First-principles data

compound, system, functional, remark, log10 of the rate constant of the reaction from the adsorbed state in s⁻¹ (250 °C)
methyl-functionalized amorphous SiO2 (model of SiOCH) with 2.8 Si-CH3/nm² and 1.4 OH/nm², "reaction [C5H15N2Si]* + Ru(tmm)(CO)3 → [C5H15N2Si]Ru(tmm)(CO)2* + CO (Ru(tmm)(CO)3 = tricarbonyl(trimethylenemethane)ruthenium) at a full inhibitor layer of tris(dimethylamino)(methyl)silane (bound by SiMe(NMe2)3 + H* → SiC5H15N2* + C2H7N; 0.7 per nm²), 1.45 nm² surface unit cell, gas-phase pressure of 10 Pa", transition-state theory on ωB97M-V//r2SCAN+rVV10, not checked against measurements; an unconfirmed saddle; one patch of a glass that a learned potential made; the slab may have a lower form; with estimated vibrations, -5.3